DFT results

formula  space group  case  theory  largest shift of a host atom [Å]
ScMnAsO  P4/nmm, #129  neutral Sc self-interstitial, 32-atom cell  r2SCAN  1.425
potassium tetrafluoromanganate(III)  P21/c, #14  neutral K self-interstitial, 24-atom cell  r2SCAN  1.810
CaMgNiGe2  I-4m2, #119  neutral interstitial O atom, 25-atom cell  r2SCAN  0.415
In2Al5P2As5  Cm, #8  neutral In self-interstitial, 42-atom cell  r2SCAN  0.505
Cd6SSe2Te3  Pmm2, #25  neutral S self-interstitial, 24-atom cell  HSE06  1.102
In3S4  P-1  neutral B interstitial, 35-atom cell  r2SCAN  1.263
Cd4HgZnS6  P3m1, #156  neutral interstitial Li atom, 36-atom cell  r2SCAN  0.345
MgCdZn4O6  P3  neutral Cd interstitial, 36-atom cell  r2SCAN  2.061
ordered In0.5Al0.5P  Aem2, #39  neutral Al self-interstitial, 32-atom cell  r2SCAN  0.183
RbKAgP  Amm2, #38  neutral P-on-Ag antisite, 32-atom cell  r2SCAN  0.571
USb2O6  C2/m, #12  neutral O monovacancy (next to 1 Sb), 36-atom cell  rVV10  0.359
Pt3Ni5  Cmmm, #65  neutral interstitial O atom, 32-atom cell  r2SCAN  0.397